Calculated properties

1. amorphous HfO2 with 6.7 OH per nm², reaction C3H4F3S* + H* → CF3C2H4SH at a full inhibitor layer of CF3C2H4SH (bound by CF3C2H4SH + OH* → C3H4SF3* + H2O; 3.3 per nm²), 1.19 nm² cell: transition-state theory on ωB97M-V//r2SCAN+rVV10 (remark: r2SCAN+rVV10 missed its lab check on layers' densities and losses; one patch of a glass that a learned potential made) Arrhenius activation energy for product desorption into the gas phase at 250 °C 1.30 eV, 250 °C desorption rate constant of the gaseous product, as log10(k/s⁻¹) 5.9
2. α-cristobalite SiO2(101) with 4.9 single silanols per nm², reaction O-H* + RuCp2 → O-Ru(C5H5)* + CpH (RuCp2 = bis(cyclopentadienyl)ruthenium), 1.63 nm² cell, gas at 10 Pa: transition-state theory on r2SCAN+rVV10 (remark: not checked against measurements) Arrhenius activation energy for product desorption into the gas phase at 250 °C 1.75 eV, log10 of the prefactor of desorption of the gaseous product in s⁻¹ at 250 °C 18.6, 250 °C desorption rate constant of the gaseous product, as log10(k/s⁻¹) 1.8